ferroelectric Pca2_1 Hf0.5Zr0.5O2(001) film sandwiched between Ti-terminated TiN(111) electrodes under short-circuit conditions, 8 cation planes thick, ordered alloy, rock-salt TiN strained to fit the film, abrupt single-domain model, polarization counted from cubic fluorite, with 1 O removed for each outermost cation at its top interface, polarized toward the top interface, at the interface that the polarization points away from by r2SCAN+rVV10 (remark: not checked against measurements) => area-normalised count of contacts from film hafnium to electrode titanium 12.6 per nm², d_min(Hf_film–Ti_electrode) 2.92 angstrom, avg. contact length, film Hf to electrode Ti 3.39 angstrom